Crystal, Space group, Case, Theory, Remark, Result
wurtzite ZnO, -, "Ru_Zn, charge +3, spin 1/2, about Cs symmetry, nucleus: O with 3 Zn at 1.96 to 1.99 Å and 1 Ru at 2.08 Å, 2.08 Å from the atom with the most spin", HSE06, -, isotropic hyperfine interaction with the oxygen-17 nucleus 3.44 MHz; anisotropic ¹⁷O hyperfine coupling constant b (A∥ = a + 2b) -1.75 MHz; e²qQ/h for ¹⁷O -2.24 MHz; EFG asymmetry (Vxx − Vyy)/Vzz 0.42; spin density integrated over the atom's Voronoi cell 0.004 electrons; Np↑ − Np↓ in the atom's PAW sphere -0.003 electrons
pair of neutral Si and Ge atoms in vacuum, -, "lowest state identified, atoms colliding head-on, vs. initial relative kinetic energy", scalar-relativistic ωB97M-V, not checked against measurements, closest-approach distance at 1000 eV 0.4796 Å; closest-approach distance at 3000 eV 0.3184 Å
reaction of adsorbed Ta(CH3)Br4 with adsorbed H to form adsorbed TaBr4 and adsorbed CH4 on the Al-terminated (110) facet of Al3Ta, -, -, r²SCAN+rVV10//rev-vdW-DF2, this method puts whole depositions too far uphill, energy of reaction with all species adsorbed separately -1.32 eV
bare zinc-blende ZnS(110), -, surface Zn atom (bonded to 3 S; 0.5 Å below the surface's top heavy atom; one of 6 alike), HSE06 ΔSCF on r²SCAN+rVV10 geometries, "its lab check passed, but had no case like this; its calibration, in a metal, may not carry over", "EB(Zn 2p3/2) (E_vac = 0, calibrated to one experimental line) 1027.72 eV"
bare a-Al2O3, -, "reaction MoOCl4 → MoOCl3* + Cl*, 1.11 nm² supercell, gas pressure 10 Pa", transition-state theory on r²SCAN+rVV10, this method missed its lab check on sticking probabilities; one patch of a glass that a learned potential made; the adsorbed molecule has a nearly broken bond, Arrhenius activation energy of the reaction from the adsorbed state at 250 °C 0.95 eV; log10 of the pre-exponential factor for the reaction from the adsorbed state in s⁻¹ at 250 °C 12.9; base-10 logarithm of the unimolecular rate constant from the adsorbed state in s⁻¹ at 250 °C 3.8
bare 4H-SiC(11-20), -, "etch step CH3F(g) → CH3 (on 1 Si) + F (on 1 Si) (CH3F breaking its C-F bond), in-plane supercell area: 1.07 nm2", HSE06-D3(BJ)//r²SCAN+rVV10, not checked against measurements, ΔE_ads before reaction (negative if bound) -0.74 eV
O vacancy near the interface of orthorhombic Hf0.5Zr0.5O2(100) on amorphous SiO2, -, "0.3 Å into the orthorhombic Hf0.5Zr0.5O2 from interface 1, at a site bonded to 1 Hf + 1 Si + 1 Zr", HSE06, one site in one model; a metastable level; this method missed its lab check; includes rebonding, "vertical level above valence band of orthorhombic Hf0.5Zr0.5O2 (charge +1 to +2) 2.82 eV; reorganisation energy released in charge state +2 after vertical charge transition from +1 1.82 eV; mass-weighted atomic displacement on charge capture or emission, ΔQ (+2/+1) 8.3 amu^½ Å"
the gas-phase dissociative electron attachment e⁻ + V(O)H2 → V(O)H⁻ + H, -, -, PBE0-D3(BJ)//ωB97X-D3(BJ), not checked against measurements, thermochemical onset at 0 K 0.97 eV
a-InGaZnO4 at a low density of 4.75 g/cm³, -, "O atom (bonded to 2 In and 1 Ga; 3.67 Å from the defect) at an O vacancy (charge 0; the missing O was bonded to 2 In and 1 Zn; nearest metals In at 1.8 Å, Zn at 2.2 Å, In at 2.5 Å, Ga at 3.3 Å and In at 3.6 Å)", r²SCAN, such values missed their lab check; a learned potential made the glass; includes a lasting rearrangement of the glass, ¹⁷O NMR quadrupolar coupling parameter C_Q 5.09 MHz; electric-field-gradient (EFG) asymmetry η 0.51
Ni2LuGe2, I4/mmm, -, r²SCAN, -, a-axis length 3.983 Å; unit-cell edge length c 9.716 Å
reaction Al(CH3CH(CH2)CH3)2Cl* → Al(CH3CH(CH2)CH3)Cl* + CH3CH(CH2)CH3* on Al-terminated θ-CuAl2(001), -, -, optB88-vdW//rev-vdW-DF2, this method puts whole depositions too far uphill, energy of reaction with all species adsorbed separately -0.15 eV
α-AlF3(01-12) at its fivefold site, -, "ligand transfer F* + Hhfac → hfac* + HF, which hands hfac to a top Al atom (originally bonded to 5 F), 1.92 nm² cell", r²SCAN+rVV10, -, "zero-point energy change upon adsorption prior to reaction 0.01 eV; ΔE_ZPE for the reaction, from isolated reactants to isolated products -0.10 eV"
rutile-structured TiO2 with 2 lanthanum substituted for titanium and 1 missing oxygen atom per 8 formula units, -, "(001) film, +2% biaxial misfit strain, most stable of the configurations tested, P1 phase, ideal rutile frame with a ≤ b", LDA, the same calculation in PBEsol on the r2SCAN+rVV10 structure missed its lab check; the rutile cell is partly reconstructed, "ε∞,aa 4.99; optical dielectric constant along the b axis 5.13; high-frequency relative permittivity parallel to the c axis 5.60"
the gas-phase oxidative addition CuCl + HI → CuHClI, -, -, PBE0-D3(BJ)//ωB97X-D3(BJ), "the same calculation in ωB97M-V missed its lab check on transition metals' reaction enthalpies; a species has a lower, rearranged form; a species is a high-lying triplet, not what would really form", reaction enthalpy ΔHr (298 K) 89.8 kJ mol⁻¹
cubic Y2O3, Ia-3, "(V_Y + N_O) complex, global-minimum configuration found for each charge state", HSE06, not checked against measurements, "min eig(Pij), elastic dipole tensor, q = +2, EF − E_VBM = 0 (positive for expansion) 0.3 eV; intermediate principal double-force moment of the defect (elastic dipole, positive = expansive), charge +2, Fermi level at the top of the valence band 4.3 eV; largest principal value of the elastic dipole tensor in charge state +2 with the Fermi level at the VBM (positive for lattice expansion) 6.5 eV"
gas-phase ion-pair formation e⁻ + GeH3Et → GeH2Et⁺ + H⁻ + e⁻, -, -, r²SCAN-D4//ωB97X-D3(BJ), not checked against measurements, thermochemical onset at 0 K 10.10 eV
adsorbed H2S on bare Pt(111), -, molecularly adsorbed at 0.94 per nm², vdW-DF2, -, length of the shortest adsorbate-to-surface S-Pt bond 2.41 Å
"Si(100)-(2×1), with one OH and one H on each dimer, and every OH on the same side of the row", -, "C atom (bonded to 3 H and O; one of 4 alike) of intact adsorbed Hf(OMe)4, coverage 0.85 per nm²", r²SCAN+rVV10, -, minimum C–H bond length 1.09 Å; maximum C–H bond length 1.10 Å; C–O bond length 1.42 Å; perpendicular height above the outermost heavy atom of the adsorbate-free substrate 2.2 Å
BCl3 adsorbed on bare Cu(100), -, "coverage 0.99 per nm², intact", r²SCAN+rVV10, -, length of the shortest adsorbate-to-surface Cl-Cu bond 2.49 Å; length of the shortest adsorbate-to-surface B-Cu bond 2.17 Å; maximum change in B–Cl bond length upon adsorption 0.180 Å
Ga2Hf, I4_1/amd, r2SCAN-relaxed structure, LAK, -, ⟨vF⟩ 6.82 ×10⁵ m/s
zircon-type ZrSiO4, -, "V_Si, charge -1, spin 1/2, about C1 symmetry, nucleus: Zr with 8 O at 1.98 to 2.39 Å, 3.21 Å from the atom with the most spin", HSE06, the state is in doubt; the isotropic part lacks core polarization, ⁹¹Zr anisotropic hyperfine coupling constant b (A∥ = a + 2b) 0.13 MHz
otherwise H-terminated Si(110), -, "reaction Ge2H6(g) → GeH3* + GeH3* (dissociative adsorption; GeH3 goes to the Si atom and GeH3 to the Ge atom) at two bonded surface atoms (bare Si and bare Ge), 1.25 nm² simulation cell", rev-vdW-DF2//r²SCAN+rVV10, r2SCAN+rVV10 missed its lab check on barriers, activation barrier relative to the adsorbed state 0.51 eV; saddle-point energy relative to the separated reactants 0.04 eV; overall kinetic barrier (largest cumulative energy climb between any state and a later one) 0.51 eV
"H-covered Ni(111) at a coverage of 28.9 H atoms/nm², starting from the clean surface", -, "reaction 1/2 H2(g) → H(surface), in-plane supercell area: 0.62 nm2", rev-vdW-DF2//r²SCAN+rVV10, r2SCAN+rVV10 missed its lab check; its electronic state is in doubt, "mean reaction energy between zero coverage and this coverage -0.31 eV; avg. reaction energy, initial coverage 19.2 nm⁻², final coverage as stated 0.08 eV"
AgCa, Cmcm, -, r²SCAN with spin–orbit coupling + Boltzmann transport, the same calculation in r2SCAN missed its lab check, "electron-phonon resistivity at 295 K along [100] 15.4 μΩ-cm; phonon-limited electrical resistivity along b at 295 K 13.8 μΩ-cm; phonon-limited electrical resistivity along c at 295 K 7.65 μΩ-cm; ρph,avg at 295 K (average over directions) 11.2 μΩ-cm"
Mg-Ti co-doped wurtzite AlN with 8.33% Mg and 8.33% Ti on the cation sites, -, "(0001)-oriented film at -3% biaxial strain, single Al40Mg4Ti4N48 special quasirandom structure", r²SCAN+rVV10, -, effective CN of Al 4.0; average length of bonds to Al 1.864 Å; effective CN of Mg 4.0; average length of bonds to Mg 2.006 Å; effective CN of Ti 4.0; average length of bonds to Ti 1.900 Å
polar orthorhombic ZrO2 (space group 29) with cation-site Y at 6.25% and compensating O vacancies on 1.56% of the O sublattice, -, "zero pressure, single Zr30Y2O63 SQS realization, uniform (no nucleation or domain walls) switching through the tetragonal phase", r²SCAN+rVV10, -, spontaneous polarization Ps (half the switched charge along c) 48.0 μC/cm2; average displacement of the anions with respect to the cations 0.528 Å; Z* of an anion averaged over its travel -1.97 e
bare Ru(0001), -, "C atom (in C14H17Ru; bonded to 3 C and Ru; C-C 1.43 to 1.50 Å, C-Ru 2.17 Å) of the adsorbed product of the step Ru(EtCp)2 → C14H17Ru* + H* (Ru(EtCp)2 dissociates at a C-H bond of an ethyl's CH3), coverage 0.99 per nm²", PBEsol ΔSCF on r²SCAN+rVV10 geometries, "its lab check passed, but had no case like this; the product may have lower forms; the hole is probably overscreened in this small cell; a charge-transfer final state, so the main line may lie higher", Fermi-referenced C 1s XPS binding energy calibrated to a single measured peak 285.50 eV
the reaction cyclo[C(CH2CH3)(SiI3)CHCHCHCH]* → cyclo[C(CH2CH3)(SiI2)CHCHCHCH]* + I* on Ni-terminated δ-Ni2Si(100) (axes b < a < c), -, -, rev-vdW-DF2, not checked against measurements, energy of reaction with all species adsorbed separately -2.64 eV
"SiOCH, modeled as methylated amorphous SiO2 with 2.8 Si-CH3 and 1.4 OH per nm²", -, "reaction O-H* + Ta(NMe2)5 → O-Ta(NMe2)4* + HNMe2 (Ta(NMe2)5 = pentakis(dimethylamido)tantalum) at a full inhibitor layer of bis(dimethylamino)dimethylsilane (bound by SiMe2(NMe2)2 + H* → SiC4H12N* + C2H7N; 0.7 per nm²), 1.45 nm² supercell, gas pressure 10 Pa", transition-state theory on HSE06-D3(BJ)//r²SCAN+rVV10, "not checked against measurements; from a constrained structure, not a true saddle; one patch of a glass that a learned potential made; the slab may have a lower form; with estimated vibrations", "lg(r_net / s⁻¹) per site, competing pathways excluded, T = 150 °C -6.2; lg(r_net / s⁻¹) per site, competing pathways excluded, T = 250 °C -5.4; lg(r_net / s⁻¹) per site, competing pathways excluded, T = 350 °C -4.8"
Sr-Ge co-doped wurtzite GaN with 25% Sr and 25% Ge on the cation sites, -, "relaxed lattice parameters and positions (zero stress), one Ga24Sr12Ge12N48 SQS, no configurational averaging", HSE06, not checked against measurements, a-axis lattice parameter 3.394 Å; unit-cell edge c 5.358 Å
gas-phase dissociative ionization e⁻ + SiMe2(NMe2)2 → SiMe(NMe2)2⁺ + CH3 + 2 e⁻, -, -, r²SCAN-D4//ωB97X-D3(BJ), not checked against measurements, thermochemical onset at 0 K 8.80 eV
"(Al, Ta)-codoped t-HfO2 (P42/nmc) with dopants on 6.25% and 6.25% of cation sites, respectively", -, "epitaxially strained to the (001) plane of the polar phase at 0% biaxial strain, in its own lowest-energy orientation, single Hf28Al2Ta2O64 SQS", LDA, "not checked against measurements; the tetragonal cell is distorted, and is tetragonal only on average", orientationally averaged ε∞ 5.07